compound  space group  system  method  result
CuCl  I41/amd  temperature: 600, doping: 21  r2SCAN  maximum n-type power factor along the best axis at 600 K (τ = 10 fs) 7.0 μW/(cm K²); conductivity effective mass m*_c at 600 K for a hole concentration of 10²¹ cm⁻³ 9.27 m0; Fermi surface complexity factor at a hole concentration of 10²¹ cm⁻³ and 600 K 0.6; maximum p-type power factor along the best axis at 600 K (τ = 10 fs) 18.8 μW/(cm K²)
LiBaP  P-6m2  -  r2SCAN  maximum n-type power factor along the best axis at 600 K (τ = 10 fs) 80.0 μW/(cm K²); maximum p-type power factor along the best axis at 600 K (τ = 10 fs) 36.0 μW/(cm K²); transport effective mass of electrons for n = 10²⁰ cm⁻³ at 600 K 0.46 m0; p-type conductivity mass at 600 K and a doping level of 10²⁰ cm⁻³ 0.49 m0; Fermi surface complexity factor at 600 K for an electron concentration of 10²⁰ cm⁻³ 2.3
RbK2As  Fm-3m  temperature: 600, doping: 21  r2SCAN  maximum n-type power factor along the best axis at 600 K (τ = 10 fs) 4.5 μW/(cm K²); conductivity effective mass m*_c at 600 K for a hole concentration of 10²¹ cm⁻³ 2.82 m0; Fermi surface complexity factor at a hole concentration of 10²¹ cm⁻³ and 600 K 2.6; maximum p-type power factor along the best axis at 600 K (τ = 10 fs) 44.6 μW/(cm K²)
K2CuAs  Cmcm  -  r2SCAN  maximum n-type power factor along the best axis at 600 K (τ = 10 fs) 29.2 μW/(cm K²); maximum p-type power factor along the best axis at 600 K (τ = 10 fs) 42.4 μW/(cm K²); m*_cond (n-type, n = 10²¹ cm⁻³, T = 600 K) 0.68 m0; conductivity effective mass m*_c at 600 K for a hole concentration of 10²¹ cm⁻³ 4.61 m0; Fermi surface complexity factor at an electron concentration of 10²¹ cm⁻³ and 600 K 2.0
1T-HfS2  P-3m1  -  r2SCAN  maximum n-type power factor along the best axis at 600 K (τ = 10 fs) 113.9 μW/(cm K²); maximum p-type power factor along the best axis at 600 K (τ = 10 fs) 39.4 μW/(cm K²); m*_cond (n-type, n = 10²¹ cm⁻³, T = 600 K) 0.72 m0; conductivity effective mass m*_c at 600 K for a hole concentration of 10²¹ cm⁻³ 0.93 m0; Fermi surface complexity factor at an electron concentration of 10²¹ cm⁻³ and 600 K 7.5; Fermi surface complexity factor at a hole concentration of 10²¹ cm⁻³ and 600 K 2.5